First-principles data

compound	symmetry	case	functional	remark	result
rutile SnO2	P42/mnm	In on Sn's site next to Sb on Sn's site, charge +1, spin 1/2, about Cs symmetry, nucleus: Sn with 6 O at 2.05 to 2.08 Å, 4.77 Å from the atom with the most spin, mean of 2 alike	PBEsol on HSE06 geometries	-	net unpaired spin inside the atomic Voronoi polyhedron -0.001 electrons
(101) surface of α-cristobalite SiO2 with 4.9 Q³ silanols/nm²	-	band of the Si-O stretch of OH bonded to Si (mixed with the bend of OH bonded to Si; motion of the slab's own bonds; the lower in wavenumber of 2 such; 2 modes per cell) at the reacting site before the step O-H* + Ir(MeCp)(chd) → O-Ir(chd)* + MeCpH (chd = 1,3-cyclohexadiene), 1.6 nm² cell	r²SCAN+rVV10	not checked against measurements	I_IR per cell (E ⊥ surface) 230 km/mol
hexagonal La2O3	-	Sc_{La} defect, net spin 0 μB at charge 0 and 1 μB at charge -1	HISS	-	mass-weighted atomic displacement between the relaxed 0 and -1 charge states 2.77 amu^½ Å; largest single-atom relaxation between charge states 0 and -1 0.12 Å
bare Ni(111) surface	-	ordered monolayer of the phosphonic acid C8H19O3P (R-PO(OH)2 → RPO3* + H2, R = octyl), 3.85 molecules per nm², 1 per cell	r²SCAN+rVV10 on rev-vdW-DF2 geometries	this kind of calculation missed its lab check; such changes were mostly too negative	ΔWF upon coating -0.39 eV
0.25 ML O(hcp)/Ru(0001)-(2×2)	-	C atom (bonded to 3 H and C; C-C 1.51 Å) of intact adsorbed Hf(NEtMe)4, coverage 0.57 per nm²	r²SCAN on r²SCAN+rVV10 geometries	-	ground-state partial charge on C from Bader analysis -0.06 e; Bader atomic charge q(C) in the core-hole final state, hole charge counted -1.12 e; extra electrons in the adsorbate's Bader volumes with the core hole relative to the ground state (overestimate of charge transfer) 0.46
clean α-Al2O3(1-102) surface	-	Si atom (in C3H9Si; bonded to 3 C, and to O of the surface) of reacted SiMe3Cl (split into C3H9Si (on O) and Cl (on Al)), coverage 0.82 per nm²	r²SCAN on r²SCAN+rVV10 geometries	other products may be lower	ground-state partial charge on Si from Bader analysis 2.88 e; Bader atomic charge q(Si) in the core-hole final state, hole charge counted 2.12 e; extra electrons in the adsorbate's Bader volumes with the core hole relative to the ground state (overestimate of charge transfer) 0.25
MoCl5(g) + 5/8 Si2H6(g) = Mo(s) + 5/4 SiCl4(g) + 15/8 H2(g)	-	-	ωB97M(2) with measured sublimation enthalpies	the same calculation in ωB97M-V missed its lab check	heat of reaction at 298 K (ΔH) -4.70 eV
C interstitial defect in the vicinity of the nitrided SiO2/4H-SiC{0001} polar-face interface	-	1.8 Å into the amorphous SiO2 from interface 1, the Si face, (0001), of 4H-SiC against nitrided SiO2, bonded to 1 C + 1 H at charge +2, bonded to 1 C + 2 Si at charge -2	r2SCAN meta-GGA	one site in one model; shallow levels aren't counted; its rebonding leaves an atom further out short of a bond; the defect moves or rebonds away from this site	favored charge state with the Fermi energy at the 4H-SiC VBM 2 e; thermodynamically stable charge state with the Fermi level at the 4H-SiC CBM 0.00 e
hydroxylated anatase TiO2(001) surface (4.7 terminal OH/nm²)	-	C atom (bonded to H and 2 C; one of 4 alike) of intact adsorbed benzotriazole, coverage 0.78 per nm²	r²SCAN ΔSCF on r²SCAN+rVV10 geometries	not checked against measurements; the real surface's full reconstruction is left out	core-level C 1s binding-energy shift (relative to C bonded to H and 2 C in gaseous benzotriazole, a mean over 4 such atoms) -0.07 eV; initial-state part of the C 1s shift (relative to C bonded to H and 2 C in gaseous benzotriazole, a mean over 4 such atoms) 0.92 eV; final-state (screening) part of the C 1s shift (relative to C bonded to H and 2 C in gaseous benzotriazole, a mean over 4 such atoms) -0.99 eV
c-Si	-	Cd_{Si} defect, net spin 2 μB at charge 0 and 1 μB at charge -1	HISS	the spin is unsure; such values missed their lab check	emission linewidth at 0 K for electron capture by the 0 charge state 0.15 eV; photoluminescence linewidth at 0 K for recombination of a valence-band hole with the defect in charge state -1 0.13 eV
gaseous Co(acac)2	-	name: bis(acetylacetonato)cobalt	G0W0@ωB97X-D3(BJ)//ωB97X-D3(BJ)	not checked against measurements	vertical ionization energy from occupied level 7 (counted from the HOMO, degenerate levels as one) 10.2 eV; vertical ionization energy from occupied level 8 (counted from the HOMO, degenerate levels as one) 10.8 eV; vertical ionization energy from occupied level 9 (counted from the HOMO, degenerate levels as one) 10.9 eV; vertical ionization energy from occupied level 10 (counted from the HOMO, degenerate levels as one) 10.9 eV; vertical ionization energy from occupied level 11 (counted from the HOMO, degenerate levels as one) 11.5 eV; vertical ionization energy from occupied level 12 (counted from the HOMO, degenerate levels as one) 11.8 eV
orthorhombic MoN	Pnma	interstitial O diffusion, at rest O takes a site of N and pushes that atom out, in the fastest direction, along [010], under 1 bar each of H2O and H2, as if the solution stayed dilute and no compound formed	r²SCAN+rVV10 + harmonic transition-state theory on rescaled r²SCAN geometries and vibrations	not checked against measurements; the defect's cell may have distorted, which slightly raises its energy; the lowest interstitial has a host atom off its site, which may take a high barrier to reach; in the undisturbed crystal it would dissolve less, bind to vacancies much more strongly and perhaps move faster; the small cell strains the saddle, raising its energy; one saddle of the network is mostly a move of host atoms, with an assumed prefactor; one hop wasn't confirmed by a DFT saddle, so a barrier may be higher; a lower path may have been missed; reaching this path from the most stable site may cost more	log₁₀ of the permeability Φ (atoms m⁻¹ s⁻¹) at 100 °C -57.9; log₁₀ of the permeability Φ (atoms m⁻¹ s⁻¹) at 400 °C -23.2; log₁₀ of the permeability Φ (atoms m⁻¹ s⁻¹) at 800 °C -6.9